Calculated properties

- WMoN2 (P3m1), (11-20) surface, 8.7 Å film: PET-OMAD-S (machine-learned potential) surface energy 1.6 J/m²